Simulation summary

compound & system & method & remark & core-level Al 2p3/2 binding energy (from the vacuum level of the adsorbate-free surface, calibrated to one measured line) [eV] \\
\hline
bare amorphous Al2O3 & surface Al atom (bonded to 5 O; 2.4 Å below the adsorbate-free surface's top heavy atom) beside reacted AlMe3 (split into C2H6Al (on Al and O) and CH3 (on Al)), coverage 0.90 per nm² & PBEsol ΔSCF on r2SCAN+rVV10 geometries & its lab check passed, but had no case like this; one small patch, and a learned potential made the glass; its calibration, in a metal, may not carry over; other products may be lower & 79.77 \\